Simulation summary

[ωB97M-V/SMD//B3LYP-D4] intermediate in the aqueous cleavage of the Si-O bond of Si(CH(CH3)2)(OH)2-OSiH3 (a cluster model of a low-k film or a silane's monolayer) by acid hydrolysis with H3O⁺, 3 further explicit waters, etchant at 1 mol/L, associative path; at this point: adduct: Si-O Wiberg bond order (bond to the leaving group) = 0.45, q_IAO(central Si) = 1.77 e, IAO atomic charge on the departing O atom = -0.86 e
[CCSD(T)//ωB97X-D3(BJ)] gas-phase ion-pair formation e⁻ + AlH2(iBu) → AlH(iBu)⁺ + H⁻ + e⁻ (remark: not checked against measurements): thermodynamic energy threshold E_thr at 0 K = 9.05 eV
[HSE06 on r²SCAN geometries] amorphous InGaZnO4 (a-InGaZnO4), In atom (bonded to 5 O; 2.56 Å from the defect) at interstitial H (charge -1; as H on metal; nearest metals Zn at 1.7 Å, Zn at 1.7 Å, In at 2.6 Å, Ga at 3.3 Å and Zn at 3.3 Å) (remark: such values missed their lab check, which had only other elements; a learned potential made the glass; usually not the lowest form at this charge): nuclear quadrupole interaction constant C_Q(¹¹⁵In) = -350 MHz
[rev-vdW-DF2//r²SCAN+rVV10] a-HfO2 with an OH site density of 6.7 sites/nm², reaction O-H* + Hf(NMe2)4 → O-Hf(NMe2)3* + HNMe2 (Hf(NMe2)4 = tetrakis(dimethylamido)hafnium) at a full inhibitor layer of 3-hexyne (bound by hexyne + H* → C6H11*; 2.5 per nm²), 1.19 nm² cell (remark: not checked against measurements; a surface atom is drawn up, over an unknown barrier; an unconfirmed saddle; one patch of a glass that a learned potential made; the top may be a constrained point on the way into the layer): ETS − E(separated reactants) = 1.02 eV, activation barrier from the adsorbed state = 1.69 eV, ΔETS = ETS(with inhibitor) − ETS(without inhibitor), best site on each surface = 2.68 eV
[r²SCAN + one-dimensional multiphonon theory with HSE06 coupling] GaN (gallium nitride), N vacancy defect complexed with Ga-site Sc, net spin 1 μB at charge 0 and 2 μB at charge -1 (remark: the spin is unsure; one charge would lose its carrier to a band; such values missed their lab check badly, and real capture can be far faster): direct NMP electron capture cross section, 300 K, charge state 0 = 8.3e-21 cm²
[HSE06-D3(BJ)//r²SCAN+rVV10] Si0.5Ge0.5(100)-(2×1), with one H on each dimer atom, etch step (*Ge)2(*SiH)GeH + Cl(g) → (*Ge)2(*SiH)Ge• + HCl(g) (Cl• taking H), 1.22 nm² cell (remark: not checked against measurements; one random arrangement of the alloy; without the halogen atom's spin-orbit coupling): overall reaction energy (isolated reactants to isolated products) = -1.41 eV, E(adsorbed products) − E(separated reactants) = -1.67 eV
[transition-state theory on r²SCAN+rVV10] one selenium atom on free-standing single-layer hexagonal BN containing a single boron vacancy (remark: not checked against measurements; only between two bound sites, not for getting free; leaving the opening costs more; rough, by a factor of ten or more; no tunnelling): base-10 logarithm of the through-sheet barrier-crossing rate in s⁻¹ (from the landing position, 25 °C) = -45.2, log10 of the prefactor for crossing the barrier through the sheet in s⁻¹ (from where it lands, 25 °C) = 12.6, base-10 logarithm of the through-sheet barrier-crossing rate in s⁻¹ (from the landing position, 400 °C) = -13.0, log10 of the prefactor for crossing the barrier through the sheet in s⁻¹ (from where it lands, 400 °C) = 12.6
[transition-state theory on optB88-vdW//r²SCAN+rVV10] bare Cu(111), reaction [C5H9O2]* + HfCp(NMe2)3 → NMe2* + [C5H9O2]Hf(C5H5)(NMe2)2* (HfCp(NMe2)3 = (cyclopentadienyl)tris(dimethylamido)hafnium) at a full inhibitor layer of pivalic acid (bound by tBuCOOH → C5H9O2* + ½ H2; 3.4 per nm²), 1.48 nm² cell, gas at 10 Pa (remark: not checked against measurements; a higher saddle may lie on the way; a surface atom is drawn up, over an unknown barrier; an unconfirmed saddle; with estimated vibrations): log10 of the site-normalized net reaction rate in s⁻¹ at 150 °C, with competing channels neglected = -19.6, log10 of the site-normalized net reaction rate in s⁻¹ at 250 °C, with competing channels neglected = -16.3, log10 of the site-normalized net reaction rate in s⁻¹ at 350 °C, with competing channels neglected = -14.1
[LAK on r²SCAN geometries] In-Ga-Zn oxide (amorphous, 1:1:4 metal atomic ratio), Zn atom (bonded to 4 O; 3.55 Å from the defect) at interstitial H (charge -1; as a hydroxyl; nearest metals In at 2.4 Å, Zn at 2.5 Å, In at 2.6 Å, Zn at 2.6 Å and Ga at 3.5 Å) (remark: such values missed their lab check; a learned potential made the glass; it may ionize in a larger cell; metals trap two of the electrons, and in HSE06 such forms are almost never as stable as charge +1): ⁶⁷Zn quadrupole coupling C_Q (eQV_zz/h) = 11.0 MHz
[PBE0-D3(BJ)//ωB97X-D3(BJ)] HfHCl2⁻ formation by electron attachment to gas-phase HfHCl3 with loss of a neutral chlorine atom (remark: not checked against measurements): thermodynamic energy threshold E_thr at 0 K = 4.34 eV
[LC-ωPBE-D3(BJ)/SMD//B3LYP-D4] Ge-Si bond breaking by H2O, with assistance from NH3, in the water-solvated Ge(SiH3)(OH)2-SiH3 cluster model of SiGe, 3 further explicit waters, etchant at 1 mol/L, associative path (remark: this method missed its lab check): Gibbs free energy of the reactant complex relative to the separated reactants at 25 °C = 15.4 kJ mol⁻¹, relative Gibbs energy of intermediate 1 (adduct, 25 °C, separated reactants = 0) = 52.3 kJ mol⁻¹, Gibbs free energy of the second intermediate (bond cleaved, new group on the central atom) relative to the separated reactants at 25 °C = 115.9 kJ mol⁻¹, relative Gibbs energy of the third transition state (hydrogen transfer, 25 °C, separated reactants = 0) = 117.7 kJ mol⁻¹, Gibbs free energy change from the separated reactants to the product complex at 25 °C = -5.4 kJ mol⁻¹
[r²SCAN] Y on Al's site in a stack of amorphous Al2O3 between Mo(110) electrodes with 6.2 more O per nm², 2.4 Å from the electrode's outer plane at interface 1, at a site bonded to 5 O, 8.9×10¹³ per cm² (remark: one site in one model; not checked against measurements): formation energy at the electrode's Fermi level (against hcp Y and fcc Al) = -0.76 eV
[r²SCAN + spin-orbit coupling] Os3Sn7 (Im-3m), r2SCAN structure: specific Sharvin conductance, (001) plane = 0.201 ×10¹⁵ S/m², specific Sharvin conductance, (110) plane = 0.201 ×10¹⁵ S/m², specific Sharvin conductance, (111) plane = 0.205 ×10¹⁵ S/m²
[RPBE//rev-vdW-DF2] Rh(CH2CHCH) adsorbate on the Al/Rh-terminated RhAl(110) facet (remark: the same calculation in rev-vdW-DF2 missed its lab check): ΔEf (vs. Rh(s), CH4(g), H2(g)) = 4.44 eV
[optB88-vdW//rev-vdW-DF2] the reaction Mo(C2H4)Cp2Cl* → MoCp2Cl* + C2H4* on Mo(110) (remark: the same calculation in rev-vdW-DF2 missed its lab check): energy barrier for the surface reaction from the adsorbed initial state = 0.45 eV
[r²SCAN + T-matrix] 3C-silicon carbide (F-43m), C-site H, charge +1, H relaxed off the site, like an interstitial beside a vacancy (remark: not checked against measurements; the defect's scattering is probably a little low; a weak resonance can come from the cell's size): phonon frequency at the scattering resonance = 4.5 THz
[HSE06 (relaxed in HSE06)] H_i in a-In-Ga-Zn-O (In:Ga:Zn = 1:3:2), mean over sites (remark: a learned potential made the glass; not checked against measurements; the RPA puts such levels lower in energy; some of its traps are shallow in r2SCAN, and may ionise in a larger cell): (+/-) transition level below the conduction band = -0.37 eV, CTL (+1/-1) depth from the CBM, including any downhill hop at each charge = -0.38 eV
[r²SCAN+rVV10] hydroxylated (101) surface of α-cristobalite SiO2, 4.9 OH nm⁻², all single silanols, reaction O-Co(C5H5)* + H2O → O-Co(OH)* + CpH (co-reactant's ligand exchange; following O-H* + CoCp2 → O-Co(C5H5)* + CpH; the grafted Co is bonded to one O and one OH of the surface), 1.63 nm² cell (remark: the reference surface isn't in its lowest form; the reference surface relaxed to a lower form): ZPE correction to the apparent activation barrier, measured from the separated reactants = -0.03 eV, ZPE(separated products) − ZPE(separated reactants) = 0.02 eV
[scalar-relativistic CCSD(T)] free pair of neutral magnesium and lutetium atoms, lowest electronic state found, relative to the separate atoms (remark: not checked against measurements): interaction energy at a separation of 0.6 Å = 670.9 eV, interaction energy at a separation of 0.7 Å = 387.7 eV, interaction energy at a separation of 0.8 Å = 239.2 eV, interaction energy at a separation of 0.9 Å = 156.4 eV, interaction energy at a separation of 1 Å = 105.4 eV, interaction energy at a separation of 1.1 Å = 71.92 eV
[ωB97X-D3(BJ)] gaseous GaH2Br⁻, doublet, anion of: bromodihydridogallium: harmonic vibrational frequency of mode 1 of 6 (ascending order) = 215 cm-1, harmonic vibrational frequency of mode 2 of 6 (ascending order) = 487 cm-1, harmonic vibrational frequency of mode 3 of 6 (ascending order) = 586 cm-1, harmonic vibrational frequency of mode 4 of 6 (ascending order) = 716 cm-1, harmonic vibrational frequency of mode 5 of 6 (ascending order) = 1746 cm-1, harmonic vibrational frequency of mode 6 of 6 (ascending order) = 1755 cm-1
[PBE0-D3(BJ)/SMD//B3LYP-D4] aqueous cleavage of the B-O bond of B(OH)2-OSi(OH)3 (a cluster model of borosilicate glass) by H2O2 (keeping its O-O bond), 3 further explicit waters, etchant at 1 mol/L, associative path (remark: this method missed its lab check): free energy of activation ΔG_act (25 °C, max. rise from reactants or any prior minimum) = 56.9 kJ mol⁻¹, log10 of the reaction rate per bond in 1/s from the Eyring equation at 25 °C with 1 M etchant = 2.8
[optB86b-vdW on r²SCAN geometries] TiSi2 (titanium disilicide) (Fddd), Ag dissolved, rich limits set by the pure elements or spontaneous vacancies, ignoring other compounds (remark: the same calculation in r2SCAN missed its lab check): equilibrium activation energy Q for diffusion via Si vacancies in the Ti-rich limit, measured from its lowest-energy site = 2.12 eV, equilibrium activation energy Q for diffusion via Si vacancies in the Si-rich limit, measured from its lowest-energy site = 3.42 eV
[HSE06] zinc blende cadmium sulfide, Cd-site Cu: Cu–S nearest-neighbour bond length for charge 0 = 2.33 Å, off-center distance of the Cu dopant, charge state 0 = 0.05 Å, Cu–S nearest-neighbour bond length for charge -1 = 2.36 Å, off-center distance of the Cu dopant, charge state -1 = 0.01 Å
[r²SCAN ΔSCF on r²SCAN+rVV10 geometries] bare W(110), C atom (in CO; bonded to O, and to 3 W of the surface) of the adsorbed product of the step W(CO)6 → W(CO)5* + CO*, coverage 0.88 per nm² (remark: its lab check passed, but had no case like this; the product may have lower forms): BE(C 1s) relative to the Fermi edge with single-line experimental calibration = 284.62 eV